According to r2SCAN, GaIr3Sc2 in #194 has a wavelength at the reflectance minimum of 560 nm and a reflectivity at the dip wavelength of 49 %.
According to r2SCAN, Rh6IrPd in P4/mmm has a wavelength at the reflectance minimum of 400 nm and a reflectivity at the dip wavelength of 74 %.
According to r2SCAN, RuZn2Zr3 in #164 has a wavelength at the reflectance minimum of 440 nm and a reflectivity at the dip wavelength of 45 %.
At the r2SCAN level, Rh3YZr2 in #123 shows a wavelength at the reflectance minimum of 480 nm and a reflectivity at the dip wavelength of 36 %.
According to r2SCAN+rVV10, Y5Bi4P in I4/m has a wavelength at the reflectance minimum of 430 nm and a reflectivity at the dip wavelength of 39 %.
At the r2SCAN level, Co2IrSi in #216 shows a wavelength at the reflectance minimum of 400 nm and a reflectivity at the dip wavelength of 42 %.
At the r2SCAN level, InNi4Sn3Y2 in #115 shows a wavelength at the reflectance minimum of 420 nm and a reflectivity at the dip wavelength of 38 %.
At the r2SCAN level, Yb (ytterbium) in #229 shows a wavelength at the reflectance minimum of 700 nm and a reflectivity at the dip wavelength of 59 %.